We ran rev-vdW-DF2 on Br adatom on the Mo(110) surface with an initial Br areal density of 6.2 nm⁻² (1.12 nm² cell) and found that its net Bader charge of the adsorbate is -0.48 e, its ΔΦ_ads is 0.01 eV and its top harmonic vibrational frequency of the adsorbed species is 159 cm-1.